Computed values

crystal  symmetry  method  remark  transverse sound velocity v_t of the polycrystalline aggregate [km s⁻¹]  Debye characteristic temperature from elastic data [K]
monoclinic La3ScAs4Te4  Pm, No. 6  MACE-MPA-0 (machine-learned potential)  -  2.180  239.4
monoclinic Ir3Rh5Sn4 intermetallic  Pm, No. 6  PBEsol  -  2.318  310.4
tetragonal K4Mg4As2BiSb  I4mm, No. 107  PET-OMat-S (machine-learned potential)  -  2.121  223.6
monoclinic ordered Cd0.25Hg0.25Mg0.5S0.25Se0.75  Cm, No. 8  PET-OMAD-S (machine-learned potential)  -  1.639  185.0
rhombohedral Co3Cu2 intermetallic  R-3m, No. 166  PBEsol  -  3.185  479.5
monoclinic ordered Hf0.25Zr1.75S  Cm, No. 8  PET-OMat-S (machine-learned potential)  -  2.753  336.3
orthorhombic ordered CaHf1.5Zr0.5Ir2  C222, No. 21  SevenNet-0 (machine-learned potential)  -  1.427  171.1
monoclinic ordered ZnS0.75Te0.125Se0.125  Pm, No. 6  SevenNet-0 (machine-learned potential)  -  2.335  279.6
orthorhombic ordered Cd0.8Zn0.2S  Imm2, No. 44  PBEsol  -  2.047  239.2
Cd2Hg8Se3STe6  Pm  Stillinger-Weber (force field)  -  1.499  159.3
monoclinic lanthanum copper oxide La3CuO6  P2/m, No. 10  PBEsol  -  2.874  392.9
orthorhombic ordered MoIn0.5Ga0.5O4  Imm2, No. 44  MACE-MPA-0 (machine-learned potential)  -  3.433  502.3
AgAl4InSe8  P-42m  PBEsol  -  1.961  223.5
monoclinic Sc6InGaAl4N12  Cm, No. 8  MACE-MPA-0 (machine-learned potential)  -  3.748  532.3
ScIn2N3  Immm  PBEsol  -  3.815  549.9
Rb2In2Se3S  Pm  SevenNet-l3i5 (machine-learned potential)  -  1.732  188.0
orthorhombic MnCuPt8Pd6 intermetallic  Cmmm, No. 65  PET-OMat-S (machine-learned potential)  -  1.899  257.8
tetragonal yttrium lutetium copper carbide Y3LuCu4C4  I-42m, No. 121  PET-OMat-S (machine-learned potential)  -  2.959  392.6
VMoNi8  P4/m  r²SCAN  -  3.219  482.0
CuAg5Al9  C2  EAM (force field)  doubtful: it relaxed to a cell whose proportions differ from the given one's by over 8%  2.397  316.4
orthorhombic vanadium ruthenium gallium silicide V4Ru8Ga3Si  Pmmm, No. 47  MACE-MPA-0 (machine-learned potential)  -  3.543  494.0
hexagonal Pb6Se5S  P-62m, No. 189  PBEsol  -  1.703  185.9
hexagonal Co4PdNi intermetallic  P-6m2, No. 187  PBEsol  -  3.319  492.3
monoclinic ordered LaAl0.25In0.75Se2  Cm, No. 8  PET-OMat-S (machine-learned potential)  -  2.205  244.7